Calculated properties

With RPBE ΔSCF on r2SCAN+rVV10 geometries, we obtain for a C atom (in C2H6Al; bonded to 3 H and Al, and to Ru of the surface) of reacted AlMe2Cl (split into C2H6Al (on Ru) and Cl (on Al and Ru)) on bare RuAl(110) (coverage 1.00 per nm²) (remark: its lab check passed, but had no case like this; other products may be lower) a C 1s BE (vs. EF, one-point calibration to experiment) of 283.61 eV.
With transition-state theory on ωB97M-V//r2SCAN+rVV10, we obtain for butyl(dimethylamino)dimethylsilane adsorbed on amorphous HfO2 with 6.7 OH per nm² (1.19 nm² cell, gas at 10 Pa) (remark: not checked against measurements; crowded by its periodic images; one patch of a glass that a learned potential made) a log10 of the fractional coverage of physisorbed or chemisorbed intact molecules in equilibrium with the gas at 250 °C, not counting reactions of -1.9.
With r2SCAN+rVV10, we obtain for TiCl4 adsorbed on GaN(0001), with three Cl for every four top Ga atoms (coverage 0.95 per nm², intact) (remark: the slab has an unscreened polarization field) a shortest nonbonded distance from Ti of the adsorbed species to Cl of the substrate surface of 3.79 Å and a largest Ti-Cl bond length change, adsorbed minus free molecule of 0.005 Å.
Calculations on an O atom (neighbours Ga at 1.82 Å (which has 4 O), Zn at 1.91 Å (4 O), In at 2.27 Å (6 O); 1.47 Å from the defect) at an O vacancy (charge +2; the missing O was bonded to 1 In and 2 Ga; nearest metals Ga at 1.9 Å, Ga at 2.2 Å, In at 2.3 Å, Zn at 2.8 Å and Zn at 2.9 Å) in non-crystalline InGaZnO4 with LAK ΔSCF on r2SCAN geometries (remark: not checked against measurements; a learned potential made the glass; without the cell's charged background, about 0.2 eV higher per unit of positive charge) yield an O 1s binding energy relative to the average for oxygen in the defect-free film of 0.42 eV.
With r2SCAN+rVV10, we obtain for Ge(100) slab with HCl uptake of 1.6 molecules per square nanometre, built from the bare p(2×2) surface with buckled dimers (1.28 nm² cell) (remark: this method missed its lab check on level shifts) a vacuum-referenced valence-band maximum (VBM) of the slab of -5.53 eV and a conduction band minimum of the slab relative to vacuum of -4.79 eV.
Calculations on MoO(NH2)Cl3* decomposition to MoO(NH2)Cl2* + Cl* over Mo/N-terminated β-Mo2N(001) with r2SCAN+rVV10//rev-vdW-DF2 (remark: the same calculation in rev-vdW-DF2 missed its lab check) yield a forward activation barrier from the adsorbed reactant of 0.17 eV.
With HSE06 hybrid DFT, we obtain for an H interstitial near the interface of pseudomorphic Al0.5Ga0.5N with GaN(0001) (5.3 Å into the GaN from interface 1, the Ga face, (0001), of GaN against Al0.5Ga0.5N, bonded to 1 N at charge +1, bonded to 3 Ga at charge -1) (remark: one site in one model; a metastable level; this method missed its lab check) an Et − Ev (0/-1), GaN of 2.02 eV, an EC − Et (0/-1, GaN) of 1.19 eV, an Et − Ev (0/-1), Al0.5Ga0.5N of 2.48 eV and an EC − Et (0/-1, Al0.5Ga0.5N) of 1.67 eV.
With DD-PBE0 on HSE06 geometries, we obtain for the H-Ag pair (H_i–Ag_Si) in c-Si (charge -1, spin 1/2, about Cs symmetry, nucleus: Si with 4 Si at 2.36 to 2.37 Å, 2.36 Å from the atom with the most spin, mean of 2 alike) (remark: not fully relaxed) a site spin magnetisation (Voronoi-cell integration) of 0.040 electrons.
With RPBE//rev-vdW-DF2, we obtain for CF2* → CF* + F* on Ru(0001) precovered with 3.9 C/nm² (1.02 nm² cell) (remark: not checked against measurements; the search may have missed a lower arrangement of the layer) a ΔE_rxn (species adsorbed separately) of -0.55 eV.
With r2SCAN on HSE06 geometries, we obtain for the vacancy-Ge pair (v_Si–Ge_Si) in β-Si3N4 (charge -1, spin 1/2, about C1 symmetry, nucleus: N with 1 N at 1.48 Å, 1 Si at 1.76 Å and 1 Ge at 1.80 Å, part of the defect, 4.04 Å from the atom with the most spin) (remark: the sign means little, as η is near 1) a quadrupolar coupling constant CQ for nitrogen-14 of -6.90 MHz.
With r2SCAN ΔSCF on r2SCAN+rVV10 geometries, we obtain for a Si atom (in Cl3Si; bonded to 3 Cl, and to O of the surface) of reacted SiCl4 (split into Cl3Si (on Ir and O) and Cl (on Ir)) on Ir(111)-(2×2)-O (θ = 1/4, fcc sites) (coverage 0.98 per nm²) (remark: its lab check passed, but had no case like this; other products may be lower) a Si 2p3/2 BE (vs. EF, one-point calibration to experiment) of 102.15 eV.
Calculations on an O atom (neighbours In at 2.05 Å (which has 5 O), In at 2.11 Å (6 O), In at 2.12 Å (6 O)) in amorphous indium zinc oxide with an atomic In:Zn ratio of 5:1 (defect-free, quenched sample 1) with r2SCAN ΔSCF (remark: not checked against measurements; a learned potential made the glass) yield an O 1s binding energy relative to the average for oxygen in the defect-free film of -0.09 eV.
Calculations on a C atom (in C3H8HfN; bonded to 2 H, N and C) of the adsorbed product of the step O-H* + (O)2Hf(NEtMe)2* → (O)3Hf(NEtMe)* + HNEtMe (earlier: Hf(NEtMe)4 binds at O-H and loses NEtMe as HNEtMe, then the grafted group loses NEtMe as HNEtMe to another O-H) on amorphous SiO2 with 4.1 OH per nm² (coverage 0.69 per nm²) with r2SCAN ΔSCF on r2SCAN+rVV10 geometries (remark: not checked against measurements; one small patch, and a learned potential made the glass; the surface is metastable, as it has a lower form; the product may have lower forms) yield a C 1s chemical shift referenced to the carbon atom bonded to 2 H, N and C in the free tetrakis(ethylmethylamido)hafnium molecule of 0.52 eV, an initial-state part of the C 1s shift (relative to C bonded to 2 H, N and C in gaseous Hf(NEtMe)4) of 0.94 eV and a final-state (screening) part of the C 1s shift (relative to C bonded to 2 H, N and C in gaseous Hf(NEtMe)4) of -0.42 eV.
With RPBE, we obtain for a substitutional In impurity at the Ni site in NiSi (#62) (remark: not checked against measurements) a formation energy relative to the most stable In site in the extreme Ni-rich limit, where a native defect has zero formation energy of 3.60 eV, a formation energy relative to the most stable In site in the extreme Si-rich limit, where a native defect has zero formation energy of 0.00 eV and a formation energy above that of the most favorable In site, for chemical potentials at the middle of their allowed range of 1.73 eV.
With B3LYP-D4/C-PCM with no outer waters, we obtain for aqueous-phase [Sn(C6H4O2)(H2O)2] (distorted seesaw, singlet, ligand bound by 2 phenolic O; ligand, in any protonation state: catecholate) a length of the O–H bond to the most positive H atom of 0.971 Å, a zero-point vibrational energy (ZPVE) of 349.9 kJ mol⁻¹ and a CN(Sn) of 4.
Calculations on the H-vacancy pair (H_i–v_S) in tungstenite (WS2) (#194) (2H polytype, at the measured lattice, charge +1, C3v symmetry, local vibrational mode: the 2nd highest of 2, 2-fold degenerate) with r2SCAN meta-GGA yield a change in harmonic wavenumber upon deuteration at the defect's H site of -240.5 cm-1 and a H/D wavenumber ratio in the harmonic approximation on deuteration of the defect of 1.409.